Computed values

1. post-reactive complex for VCl4 + BH3 → VHCl3 + BH2Cl (ligand exchange, gas phase), spin-1/2 state: ωB97X-D3(BJ) r_B–Cl (bond formed during the reaction) 1.84 Å, B-Cl MBO (bond formed on reaction) 1.00